Calculated properties

Task: estimate the GGA-PBEsol result for Br_S (next to 4 Cd) in Cd4ZnS4Te [I-4m2, #119] (1/12 substitution).
Answer: substitution energy 0.87 eV